Computed values

* HgBa₂ (I4/mmm, no. 139): PBEsol with the coupling to phonons Sommerfeld coefficient γ 11.75 mJ/(mol K²)
* Bi₂Au₃Ag (R-3m, no. 166): PBEsol with the coupling to phonons Sommerfeld coefficient γ 4.95 mJ/(mol K²)